First-principles data

| crystal | space group | method | bulk modulus [GPa] |
|---|---|---|---|
| titanium beryllium phosphide Ti3BeP2 | Pnma | DFT-r2SCAN | 164 |
| NiAuBi2 | P-3m1 | r2SCAN+rVV10 | 95 |
| thortveitite-type Sc2Ge2O7 | C2/m | r2SCAN+rVV10 | 156 |
| intermetallic Ca2Pt2Pb | Fdd2 | DFT-r2SCAN | 70 |
| magnesium nickel silicide Mg3Ni2Si2 | Pbcm | DFT-r2SCAN | 90 |
| lanthanum manganese aluminum antimonide La18Mn8AlSb36 | C2 | DFT-r2SCAN | 55 |
| YHfSn | I4/mmm | DFT-r2SCAN | 81 |
| indium zirconium nitride InZr3N2 | P-6m2 | DFT-r2SCAN | 167 |
| zirconium iridium oxide Zr15IrO32 | P1 | DFT-r2SCAN | 214 |
| tungsten nickel phosphide WNiP | P-62m | DFT-r2SCAN | 272 |
| intermetallic LaCu4Al2 | Pnma | DFT-r2SCAN | 106 |
| thallium bismuth telluride Tl2BiTe3 | Immm | r2SCAN+rVV10 | 37 |